With r2SCAN+rVV10, we obtain for a surface Ru atom (bonded to 9 Ru, and to Cl of the adsorbate; level with the adsorbate-free surface's top heavy atom; one of 4 alike) beside intact adsorbed MoO2Cl2 on bare Ru(0001) (coverage 0.99 per nm²) (remark: partly dissociated, with a bond stretched by over 18%; at best metastable, as a reacted form is lower) a shortest bond length Ru-Ru of 2.57 Å, a longest bond length Ru-Ru of 2.75 Å and a bond length Ru-Cl (to the adsorbate) of 2.59 Å.